{"compound": "antiferrodistortive STO", "system": "Na_Sr–Na_Sr center, charge -1, spin 1/2, about C1 symmetry, nucleus: O with 2 Ti at 2.07 Å and 2 Sr at 2.75 to 2.79 Å, with the most spin", "method": "r²SCAN on HSE06 geometries", "remark": "this charge is never the stable one; some of the distortion may be the host's own; in a test radical the isotropic part was over 25% off the all-electron value", "isotropic ¹⁷O HFCC [MHz]": -67.2, "anisotropic part b of the ¹⁷O hyperfine interaction (A∥ = a_iso + 2b) [MHz]": -86.8}
{"compound": "ordered Hf0.5Zr0.5O2", "space_group": "Pc", "system": "Y_Hf, polar orthorhombic phase, Hf and Zr in alternate (001) planes, charge +1, spin 1, about C1 symmetry, nucleus: O with 2 Zr at 2.06 to 2.36 Å, 1 Hf at 2.17 Å and 1 O at 2.29 Å, 2.8 Å from the atom with the most spin", "method": "HSE06", "remark": "a lower, rearranged state exists; the defect's images may have set the spin's place", "isotropic ¹⁷O HFCC [MHz]": -24.2, "anisotropic part b of the ¹⁷O hyperfine interaction (A∥ = a_iso + 2b) [MHz]": -32.5, "nuclear quadrupole coupling constant of ¹⁷O [MHz]": -6.83, "quadrupole asymmetry parameter": 0.32, "∫(ρ↑ − ρ↓) dV over the atom's Voronoi cell [electrons]": 0.403, "atomic s spin population ρs (PAW sphere) [electrons]": 0.009}